DFT results

| compound | theory | electron band mass [mₑ] |
|---|---|---|
| α-lithia | PBE | 0.52 |